According to DFT-r2SCAN, Y5ThN6 in C2/m has a shear elastic modulus of 116 GPa and a modulus of elasticity in tension of 285 GPa.

At the DFT-r2SCAN level, Tl2SrO4 in Pnma shows a shear elastic modulus of 45 GPa and a modulus of elasticity in tension of 119 GPa.

According to r²SCAN+U, MnFe3O5 in Cmcm has a shear elastic modulus of 64 GPa and a modulus of elasticity in tension of 172 GPa.

According to DFT-r2SCAN, M′-type NdTaO4 has a shear elastic modulus of 72 GPa and a modulus of elasticity in tension of 187 GPa.

According to r²SCAN+rVV10, LaGaTeO6 in P-31c has a shear elastic modulus of 60 GPa and a modulus of elasticity in tension of 159 GPa.

According to DFT-r2SCAN, Cu2MgIn2S5 in Cm has a shear elastic modulus of 25 GPa and a modulus of elasticity in tension of 67 GPa.

At the DFT-r2SCAN level, Zn2OTe in I-42d shows a shear elastic modulus of 31 GPa and a modulus of elasticity in tension of 84 GPa.

According to DFT-r2SCAN, HoRhSn in P-62m has a shear elastic modulus of 47 GPa and a modulus of elasticity in tension of 125 GPa.

According to DFT-r2SCAN, W18O49 in P2/m has a shear elastic modulus of 104 GPa and a modulus of elasticity in tension of 268 GPa.

According to DFT-r2SCAN, HfNbAlC in P-3m1 has a shear elastic modulus of 118 GPa and a modulus of elasticity in tension of 286 GPa.

According to r²SCAN+U, Mn2V3O8 in Pca21 has a shear elastic modulus of 47 GPa and a modulus of elasticity in tension of 128 GPa.

At the DFT-r2SCAN level, Pd4Ag in R-3m shows a shear elastic modulus of 51 GPa and a modulus of elasticity in tension of 138 GPa.